DFT results

La2Zn5Al3 (P-4m2)
functional: r2SCAN+SOC
cell volume per atom: 19.9 Å3/atom

RbSc₅Te₄Se₄ (Cm), (001) plane strained biaxially by +2.4%
functional: PBEsol
cell volume per atom: 28.6 Å3/atom